DFT results

A neutral Zn vacancy in Ag2ZnGeTe4 [I-42m] (32-atom cell) was studied in r2SCAN meta-GGA, where its mean outward shift of the defect site's first shell of neighbours equals -0.185 Å and its largest shift of a host atom equals 0.196 Å.

Within r2SCAN meta-GGA, a neutral vacant Se site in ordered PbSe0.25Te0.75 [No. 12] (48-atom host supercell) is found to have a mean outward shift of the defect site's first shell of neighbours of -0.117 Å and a largest shift of a host atom of 0.386 Å.

A neutral Ga-on-As antisite in Ga2Al2AsSb3 [C2] (32-atom cell) was studied in r2SCAN meta-GGA, where its mean outward shift of the defect site's first shell of neighbours equals 0.004 Å and its largest shift of a host atom equals 0.068 Å.

Within r2SCAN meta-GGA, a neutral vacant Cu site (site 1 of 2) in Cu4 Sc1 Y5 [No. 123] (40-atom host supercell) is found to have a mean outward shift of the defect site's first shell of neighbours of -0.011 Å and a largest shift of a host atom of 0.113 Å.

Within r2SCAN meta-GGA, a neutral vacant S site (site 6 of 6) in Ag9 B1 S6 [No. 1] (32-atom host supercell) is found to have a mean outward shift of the defect site's first shell of neighbours of -0.417 Å and a largest shift of a host atom of 1.064 Å.

Within r2SCAN meta-GGA, a neutral Al antisite on the In site (next to 4 As) in ordered In0.75Al0.25As0.75Sb0.25 [No. 6] (32-atom host supercell) is found to have a mean outward shift of the defect site's first shell of neighbours of -0.145 Å and a largest shift of a host atom of 0.146 Å.

A neutral Bi antisite on the In site (site 2 of 2) in Bi1 In3 Te4 [No. 139] (32-atom host supercell) was studied in r2SCAN meta-GGA, where its mean outward shift of the defect site's first shell of neighbours equals 0.007 Å and its largest shift of a host atom equals 0.043 Å.

A neutral Co vacancy in MnCoGa2 [I4/mmm] (32-atom cell) was studied in DFT (PBEsol), where its mean outward shift of the defect site's first shell of neighbours equals -0.011 Å and its largest shift of a host atom equals 0.036 Å.

Within r2SCAN meta-GGA, a neutral vacant K site in Ba1 K1 Sb1 [No. 157] (27-atom host supercell) is found to have a mean outward shift of the defect site's first shell of neighbours of -0.085 Å and a largest shift of a host atom of 0.250 Å.

A neutral vacant P site (site 2 of 4) in Ga5 In1 P6 [No. 25] (24-atom host supercell) was studied in DFT (PBEsol), where its mean outward shift of the defect site's first shell of neighbours equals -0.198 Å and its largest shift of a host atom equals 0.425 Å.

A neutral vacant Al site in MnAlGe (manganese aluminum germanide) [No. 62] (24-atom host supercell) was studied in r2SCAN meta-GGA, where its mean outward shift of the defect site's first shell of neighbours equals -0.170 Å and its largest shift of a host atom equals 2.234 Å.

Within r2SCAN meta-GGA, a neutral Sc vacancy (site 3 of 3) in Sc5O2 [P-1] (28-atom cell) is found to have a mean outward shift of the defect site's first shell of neighbours of 0.188 Å and a largest shift of a host atom of 0.242 Å.